DFT results

Fe3Pd8 [C2/m, No. 12], neutral vacancy on the Fe sublattice, under Fe-rich growth conditions, 2a site at x = 0, y = 0, z = 0 by r2SCAN => unrelaxed E_form 1.89 eV, net magnetic moment change Δμ -3 μ_B
Ba3SnO(011) slab [Imma, No. 74], terminated by a half layer of Ba, with O beneath and, on the other side, terminated by a half layer of Ba, with Ba2Sn beneath by r²SCAN+rVV10 => averaged surface energy E_surf 0.82 J m⁻², average of the principal surface stresses (mean of both faces, tension positive) 0.2 N/m
Gd3Y13O24(001) slab [C2, No. 5], YO2-terminated, with Y2O beneath, from the bulk band edges by r2SCAN => electron affinity 0.76 eV
Sr6YSc(BO3)6(10-11) slab [R-3, No. 148], terminated by a half layer of ScO2, with O beneath, from the bulk band edges by HSE06 => ionization potential 7.74 eV
Ca2MnSbO6 [P21/m, No. 11], neutral vacancy on the Sb sublattice, Sb-rich by r²SCAN+U => net magnetic moment change Δμ 1 μ_B
4H-SiC, complex formed by N replacing C and N replacing C by HSE06 => μ_spin(q = +2) 0 μ_B, μ_spin(q = 0) 0 μ_B
Ag6SiO4(SeO4) [I41/amd, No. 141], Cl replacing O, lattice site 16h, frac. coords 0 0.06 0.82, host decomposition products as atomic reservoirs by r²SCAN with HSE06 band edges => E_form (EF at midgap) 2.22 eV
LiTlS [P4/nmm, No. 129], F replacing S, growth conditions most conducive to defect formation by r²SCAN+rVV10 with HSE06 band edges => E_form (EF at midgap) 0.20 eV
orthorhombic Co2Si, dilute Ge impurity by r2SCAN (remark: it replaces Si; with a chemical potential of -0.96 eV for the replaced atom) => solution energy relative to the elemental solute 0.11 eV
NbP [I41md, No. 109], dilute Fe impurity by r2SCAN (remark: it replaces Nb) => enthalpy of dissolution per solute atom at saturation 1.63 eV, volume change -3.2 Å³ per solute atom, μ_solute 2.9 μ_B
SrGa2Ge2O8 [P21/c, No. 14], Li replacing Sr by r²SCAN with HSE06 band edges => E(-/0) - E_VBM 1.61 eV, E_CBM - E(-/0) 3.53 eV
Sb [Pm-3m], (210) surface, ending in Sb over Sb by r²SCAN+rVV10 => mean in-plane tensile surface stress 0.1 N/m